When the (100) surface of AuCu3 (I4/mmm) (7.4 Å film) is calculated with r2SCAN+SOC, the workfunction is 4.63 eV.
We ran HSE on the (110) surface of Rb3BAs2 (C2/c) (6.5 Å film) and found that its calculated smallest direct gap is 1.650 eV.
When In substituting for Cu (site 1 of 2) in Sr2Cu3O5 (Cmmm) (1 in 12) is calculated with GGA-PBEsol, the energy of substitution is -0.80 eV.
When N substituting for O (site 3 of 3) in BaI2O6 (C2/c) (1 in 24) is calculated with r2SCAN+D4, the total spin moment ms of the cell is 1 Bohr magnetons and the highest spin magnetic moment among all atomic sites is 0.684 Bohr magnetons.
We ran rSCAN on Sn substituting for Bi in rhombohedral Bi (R-3m) (1 in 32) (remark: doubtful) and found that its energy of substitution is 0.37 eV.
We ran r²SCAN on Ga on the Zn site in Al1 Pd3 Zn2 Zr3 (Cm, no. 8) (1 out of 12) and found that its energy of substitution is -0.62 eV.
When the (010) facet of ordered In0.5Ga0.5P0.75As0.25 (Cm, no. 8) (6.0 Å slab) is calculated with GGA-PBEsol, the surface energy γ is 0.66 J m-2.
When a neutral H interstitial in Sc4BiSb2 (I-42d) (28-atom cell) is calculated with OFR2, the N(E) within ~0.4 eV of EF is 0.907 states/eV per atom.
We ran r²SCAN on Ru substituting for Cd in chalcopyrite CdSnAs2 (I-42d) (1 in 8) and found that its doped-site bond distance d_avg, averaged over the 4 nearest neighbours is 2.360 Å and its volumetric strain based on volume per atom is -1.876 %.
When Ge on the In site in As1 In1 S1 (P21/m, no. 11) (1 out of 8) is calculated with HSE, the calculated HOMO-LUMO energy gap ΔEHL is 0.000 eV.
We ran r2SCAN+SOC on a neutral Ba vacancy (site 2 of 3) in Ba3LaS4 (P2/c) (32-atom cell, from the pure elements) (remark: doubtful: it includes the strain energy of another functional's geometry) and found that its defect formation energy is 2.26 eV.
We ran r2SCAN+SOC on a neutral Nb vacancy (site 4 of 4) in TiNb4TaC6 (P1) (36-atom cell, from the pure elements) (remark: doubtful: it includes the strain energy of another functional's geometry) and found that its defect formation energy is 4.88 eV.